DFT results

With r2SCAN+rVV10, we obtain for Sn3InY2 in Cmmm an average volume per atom of 25.5 Å3/atom. With the study of a defect (r2SCAN, against HSE06's band edges, with one trapped carrier's self-interaction removed), we obtain for C_N in B1 AlN a defect formation energy at mid-gap under the most favorable growth conditions of 0.38 eV. With r2SCANh, we obtain for SnMgN2 in Pna21 an average volume per atom of 13.8 Å3/atom. With r2SCAN meta-GGA, we obtain for HgCd2Te3 in P3m1 a crystallographic density Dx of 6.33 g/cm3, an energy relative to competing phases of 2 meV atom⁻¹ and a cohesive energy of the solid of 2.01 eV atom⁻¹.